Calculated properties

At the r2SCAN meta-GGA level, Ta₄C₂SbP in P6̄m2 shows a Ta 5d orbital occupancy per atom of 4.0, a centre of gravity of the occupied Ta 5d states with respect to the Fermi energy of -4.08 eV, a C 2p orbital occupancy per atom of 3.3, a centre of gravity of the occupied C 2p states with respect to the Fermi energy of -5.33 eV, a Sb 5s orbital occupancy per atom of 1.5 and a centre of gravity of the occupied Sb 5s states with respect to the Fermi energy of -10.61 eV.

According to r2SCAN meta-GGA, ordered BaPd₂In₁.₅Ga₀.₅ in P4̄m2 has a Ba 5p orbital occupancy per atom of 5.9, a centre of gravity of the occupied Ba 5p states with respect to the Fermi energy of -13.61 eV, a Pd 4d orbital occupancy per atom of 9.4, a centre of gravity of the occupied Pd 4d states with respect to the Fermi energy of -2.96 eV, an In 5s orbital occupancy per atom of 1.4 and a centre of gravity of the occupied In 5s states with respect to the Fermi energy of -5.54 eV.